First-principles data

Task: estimate the r2SCAN+U result for Sr2PuVO6 (P21/c).
Answer: avg. Bader vol. (Sr) 16.3 Å3, avg. Bader vol. (Pu) 15.5 Å3, avg. Bader vol. (V) 6.9 Å3 and avg. Bader vol. (O) 13.5 Å3

Task: estimate the r2SCAN+rVV10 result for PbPaCl6 (C2/m).
Answer: avg. Bader vol. (Pb) 24.4 Å3, avg. Bader vol. (Pa) 19.6 Å3 and avg. Bader vol. (Cl) 33.6 Å3